According to GW (G₀W₀@r2SCAN), CH₃F [P2₁/c] has a theoretical minimum direct band gap of 11.67 eV.